DFT results

formula & space group & functional & remark & bulk over shear modulus & longitudinal sound speed [km/s] & transverse sound speed [km/s] & mean sound speed [km/s] & Debye temperature [K] & minimum lattice thermal conductivity [W/(m K)] \\
\hline
Ca4OCl6 & P63mc & r2SCAN & - & 2.39 & 5.12 & 2.65 & 2.97 & 315 & 0.74 \\
MnCoB$_{2}$ & Amm2 & r2SCAN & metallic, and in good metals electrons carry most of the heat & 1.42 & 8.15 & 4.91 & 5.43 & 800 & 2.4 \\